{"formula": "Si16BC14N", "sg": "No. 25", "xc": "HSE06", "calculated band gap [eV]": 1.6}